1. NaNbOH3 in P-1: WC density of states within about 0.4 eV of the Fermi level 0.168 states/eV per atom
2. HfZr7N8 in C2/m, -2.25% biaxial strain in the (001) plane, other dimensions held: DFT (PBEsol) density of states within about 0.4 eV of the Fermi level 0.300 states/eV per atom, energy relative to the unstrained cell 24.70 meV/atom, mean in-plane stress, positive in tension -15.58 GPa